r2SCAN+rVV10 predicts that Si substituting for Al (site 2 of 3) in InAlN2 [Cm] (1 in 8) has a ΔE_sub of 1.90 eV. PBEsol gives a W-on-Cu substitution (W_Cu) in delafossite CuLaO2 (substituted fraction x = 1/8) a ΔE_sub of 3.25 eV. r²SCAN gives a Ge-on-Al substitution (Ge_Al) in AlInO2 [R-3m] (substituted fraction x = 1/7) (remark: doubtful: two programs disagree under PBEsol) a ΔE_sub of 4.36 eV. vdW-DF2 gives an Y-on-Sc substitution (Y_Sc) in Rh3ScB4 [P6_3/m] (substituted fraction x = 1/4) (remark: doubtful: it includes the strain energy of another functional's geometry) a ΔE_sub of 0.52 eV. r²SCAN predicts that a Se-on-Te substitution (Se_Te) in PdTe2 [P-3m1] (substituted fraction x = 1/36) has a ΔE_sub of 0.10 eV. PBEsol predicts that a Cd-on-In substitution (Cd_In) in famatinite-type Ga3InP4 [I-42m] (substituted fraction x = 1/4) has a ΔE_sub of 0.94 eV. PBEsol gives Si substituting for Mo in MoAl5 [C2/c] (1 in 6) a ΔE_sub of 3.08 eV. r²SCAN gives P substituting for S in GeS [R3m] (1 in 16) (remark: doubtful: it includes the strain energy of another functional's geometry) a ΔE_sub of 0.84 eV. LDA gives a Li-on-Si substitution (Li_Si) in Ru2Si [Pnma] (substituted fraction x = 1/8) (remark: doubtful: it includes the strain energy of another functional's geometry) a ΔE_sub of 2.62 eV. r2SCAN+D3(BJ)-ATM gives a Ge-on-Al substitution (Ge_Al) in AlNb4C2P [P-6m2] (substituted fraction x = 1/4) a ΔE_sub of 0.01 eV. HSE06 gives an Au-on-Cu substitution (Au_Cu) (site 1 of 4) in ζ-Sn3Cu10 [P6_3/m] (substituted fraction x = 1/20) a ΔE_sub of -0.05 eV. PET-MAD-S 1.6 (machine-learned potential) predicts that a P-on-C substitution (P_C) (3-fold site) in Cr2Y2C3 [C2/m] (substituted fraction x = 1/12) has a ΔE_sub of -0.85 eV. LDA gives an As-on-S substitution (As_S) (site 4 of 6) in Sn2S3Se [P3m1] (substituted fraction x = 1/18) (remark: doubtful: it includes the strain energy of another functional's geometry) a ΔE_sub of 2.03 eV. HSE06 predicts that a Ta-on-Nb substitution (Ta_Nb) (site 1 of 5) in RhMoNb14 [P4/mmm] (substituted fraction x = 1/28) has a ΔE_sub of -0.06 eV. MACE-MPA-0 (machine-learned potential) gives a Tl-on-Si substitution (Tl_Si) in hexagonal WSi2 [P6_222] (substituted fraction x = 1/18) a ΔE_sub of 4.42 eV. PBEsol gives Cs substituting for Ba (8-fold site) in Ba3SiO5 [I4/mcm] (1 in 12) a ΔE_sub of 4.03 eV.